| Formula | Space group | Case | Functional | Result |
|---|---|---|---|---|
| L12 PtNi3 | Pm-3m | on the lattice of PtCu3 | DFT-PBEsol | mean density of states in a window of roughly ±0.2 eV centred on E$_F$ 1.659 states/eV per atom; mean Fermi velocity ⟨v$_F$⟩ 2.510 10⁵ m/s; spin polarization P close to the Fermi level -68.17 %; VRH shear modulus G 87.53 GPa; Young's modulus (Voigt–Reuss–Hill average) 225.9 GPa; elastic modulus C$_{11}$ 257.9 GPa |
| Ag$_3$Sb | Pmmn, orthorhombic | - | WC | mean density of states in a window of roughly ±0.2 eV centred on E$_F$ 0.253 states/eV per atom |